Relaxed structures from a DFT study of Ga on Si's site next to S on O's site in SiO2 (P3221)

They can include metastable forms, forms that only their symmetry keeps from distorting, and reference structures, such as a clean host or a free molecule. Many lattices were held, and may come from another functional. Learned potentials proposed many of the starting structures, and made any amorphous part.

A supercell with the defect (1 Ga, 95 O, 1 S and 47 Si atoms, net moment 1 μB), relaxed in HSE06:
144
Lattice="-12.2981 4.2602 0 -2.4596 -12.7805 0 7.3788 4.2602 10.8321" pbc="T T T"
Si -13.418 -6.242 0.038
Si -11.03 -2.001 0.04
Si -8.562 2.239 0.026
O -4.638 -10.274 0.604
O -4.635 -1.796 0.629
O -12.018 2.626 0.585
O -11.975 -6.043 0.729
O -7.132 -5.994 0.723
O -2.188 -5.931 0.661
O -9.577 -1.773 0.698
O -7.12 2.449 0.702
O -9.543 -7.025 0.959
O -4.642 -6.728 1.133
O -7.091 -2.546 1.126
O -2.163 -2.457 1.117
O -4.632 1.783 1.12
O -2.176 -10.976 1.161
O -12.049 -2.479 1.204
O -9.606 1.769 1.16
Si -10.924 -6.742 1.725
Si -3.647 -10.762 1.777
Si -6.073 -6.505 1.827
Si -1.217 -6.461 1.832
Si -8.516 -2.264 1.802
Si -3.608 -2.25 1.79
Si -11.076 2.031 1.753
Si -6.063 1.983 1.823
O 0.588 -3.605 2.282
O -11.543 -8.078 2.36
O -1.784 -7.848 2.429
O -9.027 -3.659 2.448
O -1.687 0.636 2.433
O -6.562 -7.899 2.464
O -4.103 -3.633 2.454
O -6.521 0.59 2.491
O -3.62 -9.638 2.936
O -10.595 -5.742 2.944
O -3.55 -1.12 2.94
O -5.967 -5.398 2.994
O -1.122 -5.381 3.029
O -8.405 -1.167 2.969
O 1.301 -1.194 2.991
O -5.971 3.114 2.974
Si -9.846 -4.473 3.544
Si -7.493 -8.53 3.62
Si -2.675 -8.521 3.597
Si -5.016 -4.261 3.627
Si -0.244 -4.125 3.571
Si -7.47 -0.037 3.64
Si -2.632 0.028 3.594
Si -10.007 4.186 3.584
S 0.795 -7.542 4.13
O -1.239 -2.979 4.134
O -8.41 1.115 4.247
O 1.404 1.113 4.212
O -3.584 1.172 4.211
O -8.424 -7.384 4.266
O -3.582 -7.404 4.309
O -5.957 -3.136 4.288
O -1.719 -9.197 4.711
O -9.049 3.602 4.738
O -8.962 -4.88 4.811
O -4.073 -4.883 4.777
O 0.764 -4.465 4.751
O -6.556 -0.657 4.811
O -1.723 -0.538 4.805
O -4.11 3.651 4.797
Si -3.573 -6.259 5.447
Si -1.189 -1.948 5.379
Si -8.519 2.233 5.399
Si -3.615 2.248 5.412
Si 1.285 2.222 5.376
Si -8.491 -6.297 5.453
Si -6.005 -2.024 5.458
Ga 1.385 -5.856 5.646
O -4.532 -1.746 6.046
O 0.291 -1.746 5.99
O -9.197 -1.582 6.039
O 2.745 2.512 6.002
O -7.051 -6.065 6.11
O -2.097 -6.054 6.05
O -2.155 2.443 6.057
O -7.081 2.499 6.073
O 2.755 -2.514 6.541
O -4.567 -6.714 6.634
O -2.114 -2.483 6.591
O 0.299 1.726 6.555
O -4.619 1.753 6.571
O -7.097 6.011 6.56
O -6.907 -2.554 6.688
O 0.359 -6.696 6.854
Si 1.284 -2.281 7.144
Si -8.395 -2.241 7.249
Si -3.57 -2.25 7.237
Si -6.066 2.009 7.226
Si -1.149 1.974 7.225
Si 3.737 2.014 7.181
Si -6.027 -6.513 7.273
Si -1.156 -6.488 7.3
O 0.797 -3.704 7.746
O -9.067 -3.606 7.799
O 3.196 0.637 7.812
O -1.719 -7.866 7.913
O -4.102 -3.625 7.884
O -6.569 0.634 7.891
O -1.654 0.616 7.928
O -4.061 4.881 7.921
O 1.359 -1.176 8.326
O 3.812 3.149 8.319
O -5.993 -5.369 8.407
O -1.21 -5.319 8.426
O -3.525 -1.137 8.407
O -5.981 3.147 8.366
O -1.087 3.112 8.364
O 3.972 -5.479 8.506
Si 2.287 -8.481 8.952
Si -5.038 -4.242 9.045
Si -0.14 -4.24 8.956
Si 2.282 -0.022 8.967
Si -0.178 4.25 9.047
Si -5.049 4.272 9.041
Si -7.448 -0.006 9.081
Si -2.615 0.008 9.074
O -0.944 -2.974 9.524
O 1.351 -7.366 9.634
O 1.352 1.108 9.64
O -5.953 -3.098 9.712
O 3.883 -3.144 9.711
O -3.565 1.144 9.71
O -5.987 5.427 9.652
O -1.131 5.355 9.723
O 0.775 -4.862 10.131
O 3.235 -0.637 10.113
O 5.672 3.668 10.113
O -4.105 -4.891 10.19
O -6.47 -0.566 10.238
O -4.158 3.637 10.224
O 0.765 3.607 10.188
O -1.728 -0.608 10.277
Si 1.287 -6.245 10.786
Si -1.139 -2.017 10.792
Si 3.759 -1.982 10.818
Si 1.297 2.223 10.806
Si 6.21 2.313 10.783
